Simulation summary

Within transition-state theory on rev-vdW-DF2//r²SCAN+rVV10, the reaction O-H* + Ta(NMe2)5 → O-Ta(NMe2)4* + HNMe2 (Ta(NMe2)5 = pentakis(dimethylamido)tantalum) at a full inhibitor layer of acetic acid (bound by AcOH + OH* → C2H3O2* + H2O; 3.4 per nm²) on amorphous SiO$_2$ with 4.1 OH/nm² (1.45 nm² slab cell, gas phase at 10 Pa) (remark: not checked against measurements; one patch of a glass that a learned potential made; the slab has a lower form; with estimated vibrations) is found to have a log10 of the net rate per site in s⁻¹, ignoring competing reactions (150 °C) of -18.1, a log10 of the net rate per site in s⁻¹, ignoring competing reactions (250 °C) of -15.6 and a log10 of the net rate per site in s⁻¹, ignoring competing reactions (350 °C) of -13.9.
the elementary step CH$_3$CH$_2$OH* + O* → CH$_3$CH$_2$O* + OH* on Ru(0001) was studied in harmonic transition-state theory on RPBE//rev-vdW-DF2, where its log10 of the forward rate constant in s⁻¹ (200 °C, per site at unit coverages) equals 7.7, its log10 of the forward rate constant in s⁻¹ (300 °C, per site at unit coverages) equals 8.5, its log10 of the forward rate constant in s⁻¹ (400 °C, per site at unit coverages) equals 9.0 and its log10 of the backward rate constant in s⁻¹ (300 °C, per site at unit coverages) equals 9.6.
An ordered monolayer of the amine C18H39N (R-NH2 → RNH2*, R = octadecyl) on unmodified Cu$_2$O (111) surface (3.23 molecules/nm², 1 per cell) was studied in r²SCAN+rVV10 on rev-vdW-DF2 geometries (remark: this kind of calculation missed its lab check; such changes were mostly too negative; a non-stoichiometric surface may be more stable; includes a rearrangement of the surface), where its change in work function on coating (the step in the vacuum level, with no band bending) equals -2.50 eV.
Within PBEsol, a Fe-on-Sc substitution (Fe$_{\mathrm{Sc}}$) in scandium trialuminide in Pm$\bar{3}$m, no. 221 (remark: not checked against measurements) is found to have a formation energy relative to that of Fe's most stable site (extreme Al-rich limit, where a native defect costs no energy) of 0.00 eV, a formation energy relative to that of Fe's most stable site (extreme Sc-rich limit, where a native defect costs no energy) of 2.70 eV and a formation energy relative to that of Fe's most stable site (chemical potentials midway between their two extremes) of 1.01 eV.
the gas-phase reaction TiCl3(OSiH3) → TiCl2(OSiH3) + Cl was studied in PBE0-D3(BJ), where its bond dissociation enthalpy at 298 K equals 382.0 kJ/mol and its reaction entropy at 298 K and 1 bar equals 158 J/(mol K).
Ta$_3$AlC$_2$ MAX phase (geometry optimized at the r²SCAN level) was studied in PBEsol + Boltzmann transport with a constant mean free path (remark: the same calculation in r2SCAN missed its lab check), where its ordinary weak-field Hall coefficient at 295 K (negative if electron-like) (field along a) equals 5.88 ×10⁻¹⁰ m³/C, its ordinary weak-field Hall coefficient at 295 K (negative if electron-like) (field along c) equals -61.2 ×10⁻¹⁰ m³/C and its ordinary weak-field Hall coefficient at 295 K (negative if electron-like) (averaged over directions) equals -16.5 ×10⁻¹⁰ m³/C.
Within r²SCAN ΔSCF on r²SCAN+rVV10 geometries, an O atom (in Cl2HMoO2; bonded to Mo, and to Si of the surface) of reacted MoO2Cl2 (turned into Cl2HMoO2 (with H from the slab, on Si)) on H–Si(110) (one Si–H bond per top-layer atom) (areal coverage of 0.80 per square nanometer) (remark: its lab check passed, but had no case like this; other products may be lower; less sure, as electrons probably drifted into a level that the hole pulls down) is found to have a core-level O 1s binding energy (from the vacuum level of the adsorbate-free surface, calibrated to one measured line) of 536.12 eV.
Within LDA, ZrO$_2$:La (6.25 cat%) in the monoclinic P21/c phase with compensating V_O on 1.56% of sites (coherent with the (001) plane of the polar phase at +2% biaxial strain, in its own most stable orientation, one SQS supercell (Zr$_{30}$La$_2$O$_{63}$)) (remark: not checked against measurements) is found to have a computed band gap (counting any defect levels) of 3.40 eV.
The recoil ejection of GeCl from the surface of Si0.5Ge0.5(100)-(2×1), with one Cl on each dimer atom (kick along the outward normal to the group GeCl as a whole, which has 2 Ge-Ge and 1 Ge-Si bonds to the surface and whose Ge lies 2.05 Å below the highest atom, 1.22 nm² cell at 0 K, one trajectory after a recoil of 7.011 eV) was studied in r²SCAN molecular dynamics, where its rise of the GeCl (at 15.48 fs) equals 0.540 Å, its rise of the GeCl (at 31.81 fs) equals 1.04 Å, its rise of the GeCl (at 50.45 fs) equals 1.51 Å, its rise of the GeCl (at 76.58 fs) equals 2.06 Å, its rise of the GeCl (at 100.43 fs) equals 2.50 Å and its rise of the GeCl (at 132.23 fs) equals 3.01 Å.
H$_2$S/Ge(100)-(2×1) with SH and H on opposite ends of each dimer and every SH on the same side of the row (molecularly adsorbed at 0.78 per nm²) was studied in ωB97M-V//r²SCAN+rVV10 (remark: not checked against measurements), where its adsorption energy (negative if bound) equals -0.27 eV.
Within r2SCAN, a Be-on-C substitution (Be$_{\mathrm{C}}$) in zinc-blende silicon carbide (remark: this charge state isn't settled) is found to have a distance from the Be atom to its nearest neighbour, C (charge +2) of 1.83 Å and a displacement of the Be atom from the lattice site (charge +2) of 1.89 Å.
the entrance-channel complex of the gas-phase TiBr$_4$ + SiH$_3$N(CH$_3$)$_2$ → Ti(N(CH$_3$)$_2$)Br$_3$ + SiH$_3$Br exchange reaction (S = 0) was studied in ωB97X-D3(BJ), where its entropy at 298 K and 1 bar relative to the separated reactants equals -183.3 J/(mol K) and its total Hirshfeld charge on the first reactant's atoms equals -0.13 e.
Within ωB97M-V/C-PCM//B3LYP-D4, silicon nitride Si-N hydrolysis (aqueous, H$_2$PO$_4$⁻-assisted, cluster model Si(NH$_2$)$_3$-N(SiH$_3$)$_2$) (3 extra explicit H2O, [etchant] = 1 M, associative pathway) (remark: this method missed its lab check; probably overstates the barrier, as another protonated group would leave first; a lower path may exist; ωB97M-V's Si-N barriers are far below those from measured etch rates) is found to have a Gibbs energy barrier at 25 °C (largest rise from the reactants or any minimum reached first, even off the path) of 128.2 kJ/mol and a log10 of the Eyring rate per bond in s⁻¹ (25 °C, 1 mol/L of etchant) of -9.7.
An O atom (bonded to 3 In and 1 Zn; 3.11 Å from the defect) at an O vacancy holding two H (charge 0; as two H on metals; the missing O was bonded to 2 Ga and 1 Zn; nearest metals Ga at 1.9 Å, Zn at 2.1 Å, Ga at 2.2 Å, In at 3.4 Å and Ga at 3.7 Å) in amorphous InGaZnO4 of low density (5.24 g/cm³) was studied in HSE06 on r²SCAN geometries (remark: such values missed their lab check; a learned potential made the glass), where its quadrupole coupling C_Q of ¹⁷O equals 3.79 MHz.
Within r²SCAN+rVV10, a polar o-phase (Pca21) HfO$_2$ (010) film with 2 layers of metal ions and vacuum on both sides (polar axis [001], no adsorbates) (remark: not checked against measurements) is found to have a mean bond length in cation layer 1 (counted from the surface, mean of both faces) of 2.063 Å.
Al in an interstitial position (Al$_{\mathrm{i}}$) in rutile magnesium fluoride (at the chemical-potential limit giving the lowest formation energy, Δμ(Al) = 0 eV (elemental reference)) was studied in r²SCAN with HSE06 band edges (remark: a lower state may be missing; an unsure finite-size correction; not checked against measurements), where its formation energy with Fermi level at valence band top (charge +3) equals -14.33 eV, its formation energy with Fermi level at valence band top (charge +2) equals -7.67 eV and its formation energy with Fermi level in mid gap equals -0.13 eV.
a polar o-phase (Pca21) ZrO$_2$ (110) film with 8 layers of metal ions and vacuum on both sides (polar axis along c, 4 H$_2$O adsorbed on each surface per 37 Å² cell) was studied in one-shot HSE06 on r²SCAN+rVV10 orbitals and geometries (remark: this method missed its lab check; some molecules are loosely bound and turn easily; sensitive to the arrangement of H; the k-mesh can miss a band edge), where its ionisation energy (from the bulk band edge, mean of both faces) equals 7.55 eV.
Within scalar-relativistic r²SCAN, an isolated pair of neutral O and Bi atoms (lowest electronic state found, spin-unrestricted) is found to have a net number of unpaired spins (0.2 Å apart) of 3, a net number of unpaired spins (0.25 Å apart) of 3, a net number of unpaired spins (0.3 Å apart) of 3, a net number of unpaired spins (0.35 Å apart) of 3, a net number of unpaired spins (0.4 Å apart) of 3 and a net number of unpaired spins (0.45 Å apart) of 3.
A Zn atom (bonded to 4 O; 3.59 Å from the defect) at an O vacancy (charge 0; the missing O was bonded to 3 In and 1 Zn; nearest metals Zn at 1.7 Å, In at 2.1 Å, In at 2.1 Å, In at 2.6 Å and In at 3.5 Å) in amorphous phase of In-Ga-Zn-O with 2:1:1 cation stoichiometry was studied in LAK on r²SCAN geometries (remark: such values missed their lab check; a learned potential made the glass), where its quadrupole coupling C_Q of ⁶⁷Zn equals 25.9 MHz.
Within CCSD(T)//ωB97X-D3(BJ), the gas-phase dissociative electron attachment e⁻ + InMe(tBu) → InMe + tBu⁻ (remark: not checked against measurements) is found to have a thermochemical threshold energy at 0 K of 0.70 eV.
Within optB88-vdW//rev-vdW-DF2, WO(OH)* → WO$_2$* + H* on the Si-terminated tetragonal WSi$_2$(112) surface (remark: the same calculation in rev-vdW-DF2 missed its lab check) is found to have an activation barrier from the adsorbed reactant of 0.86 eV.
Within ωB97M-V//ωB97X-D3(BJ), the reactant-side complex on the gas-phase pathway from CH$_3$CH$_2$OH + cyclo[OSiH$_2$OSiH$_2$OSiH$_2$OSiH$_2$] to CH$_3$CH$_2$OSiH$_2$OSiH$_2$OSiH$_2$OSiH$_2$OH (singlet; second reactant: a molecular model of a siloxane ring of four Si; surface modeled: silica) (remark: not checked against measurements) is found to have an enthalpy at 298 K relative to the separated reactants of -31.0 kJ/mol.
Within rev-vdW-DF2, the on-top (AbA AbA) configuration of parallel double-layer MoS$_2$ (ε$_{biaxial}$ = -2%, registry given bottom first, anions in caps) (remark: not checked against measurements; sensitive to the choice of valence shells) is found to have an energy relative to AbA BcB stacking of 66.00 meV per unit cell and an interlayer spacing between the facing atomic planes of 3.638 Å.
Within LAK, LiPtGa$_2$ in Fm$\bar{3}$m, no. 225 (remark: not checked against measurements) is found to have a Fermi surface area summed over both spins of 30.0 Å⁻², a mean Fermi velocity of 11.6 ×10⁵ m/s and a density of states at the Fermi level of 0.272 states/(eV atom).
a neutral Zn atom interacting with a neutral Cs atom in vacuum (energies in the center-of-mass system, collision at zero impact parameter, lowest state found) was studied in scalar-relativistic Hartree-Fock (remark: not checked against measurements), where its distance of closest approach (at 1000 eV) equals 0.652 Å and its distance of closest approach (at 3000 eV) equals 0.463 Å.
the bond-breaking step that turns adsorbed CH$_3$C(CH$_2$)CH$_3$ into adsorbed CH$_3$C(CH)CH$_3$ plus hydrogen adatom on Al/Co-terminated CoAl(110) was studied in harmonic transition-state theory on rev-vdW-DF2 (remark: this method missed its lab check on barriers), where its log10 of the forward rate constant in s⁻¹ (200 °C) equals 10.8, its log10 of the forward rate constant in s⁻¹ (300 °C) equals 11.3, its log10 of the forward rate constant in s⁻¹ (400 °C) equals 11.6, its log10 of the backward rate constant in s⁻¹ (300 °C, per site at unit coverages) equals 8.4 and its log10 of the reaction probability per collision from the gas (300 °C) equals 0.0.
Within ωB97M-V//ωB97X-D3(BJ), the gas-phase ion-pair formation e⁻ + MoMeCl4 → MoMeCl3⁺ + Cl⁻ + e⁻ (remark: not checked against measurements) is found to have a thermochemical threshold energy at 0 K of 6.95 eV.
substitutional Ni on the Se site in freestanding 1T-PtSe$_2$ monolayer was studied in r²SCAN+rVV10 (remark: depends on the cell's size; a lower bound, as the guest's own compounds aren't counted; not checked against measurements), where its formation energy when neutral (Pt-rich, with Ni from fcc Ni) equals 1.68 eV and its formation energy when neutral (Se-rich, with Ni from fcc Ni) equals 2.21 eV.
Within HSE06, the N_O defect in a-In-Ga-Zn-O with a cation ratio of In:Ga:Zn = 2:1:2 (fourfold O site in the pristine host, with Ga at 1.82 Å and In at 2.17, 2.27 and 2.31 Å) (remark: a learned potential made the glass; not checked against measurements, and a related check on crystals missed; one site in one model) is found to have a transition level above valence band (+1/-1) of 1.19 eV.
Within DD-PBE0 on HSE06 geometries, a vacancy of O next to a vacancy of Zr in HfZrO4 in Pc (polar orthorhombic phase, Hf and Zr in alternate (001) planes, charge -1, spin 1/2, on the O site with 1 Hf and 2 Zr at a mean 2.11 Å, about C1 symmetry, nucleus: Zr with 7 O at 2.07 to 2.27 Å, 3.79 Å from the atom with the most spin) (remark: this charge is never the stable one; the isotropic part is numerically unsure by about 3 MHz; the isotropic part lacks core polarization) is found to have an isotropic ⁹¹Zr hyperfine coupling a of 3.65 MHz.
O at the Cu(111)/TaN(0001) coincidence interface with N-terminated WC-type TaN (substitutional at the most loosely packed Cu site, 0.66 nm² per solute, 4:3 supercell matching, rotation 30°, in-plane strain in TaN of -0.6% and -0.6%) was studied in r2SCAN (remark: not checked against measurements; an idealized interface, with no sites tried inside the TaN; the solute relaxes over 1 Å off that site), where its segregation energy from an interstitial site in bulk Cu (negative if bound) equals 0.41 eV.
the reaction IrCp(CO)2(g) + 15/2 H2(g) → Ir(s) + 2 CO(g) + 5 CH4(g) was studied in CCSD(T) with measured sublimation enthalpies, where its reaction enthalpy at 298 K equals -4.38 eV.